Computed values

formula	space group	system	lab value	functional	remark	result
4H-Ge	P63/mmc	+4.5% shear strain between [11-20] and [1-100]	unstrained Ge (amorphous): refractive index 4 (long-wavelength limit)	DFT (r2SCAN)	doubtful: the k-mesh, or the interpolation on it, may be too coarse	reflectance at 589 nm 45.72 %; refractive index at 589 nm 4.841
VSn2TaTe7Se	Pm	pressure: 8 GPa	-	r²SCAN-L	-	reflectance at 589 nm 48.50 %; refractive index at 589 nm 3.078; extinction coefficient at 589 nm 2.698; refractive index at 193 nm 1.370; extinction coefficient at 193 nm 2.289